Calculated properties

Crystal  Space group  System  Functional  Result
WMoCAl  P3m1, no. 156  cell parameters taken from WMoCSi  LDA  near-Fermi-level density of states (DOS, window half-width ≈ 0.2 eV) 0.478 states/eV per atom; average electron speed at the Fermi level 3.881 10⁵ m/s
rutile GeO2  P42/mnm  +0.75% biaxial strain in the (001) plane  PET-OMat-S+D3(BJ) (machine-learned potential)  ΔE vs. the undeformed cell 1.122 meV/atom; average in-plane stress (σxx + σyy)/2 (tensile > 0) 2.452 GPa